DFT results

Formula; Symmetry; Functional; Electrical resistivity at 300 K [μΩ-cm]
Ba1 Ni2 Si1; P63/mmc, No. 194; DFT (r2SCAN); 21
Be2 Ni1 Pt1; Fm-3m, No. 225; DFT (r2SCAN); 6
CaCu2Si2; I4/mmm; DFT (PBEsol); 8
Ti4SnC3; R-3m; DFT (PBEsol); 21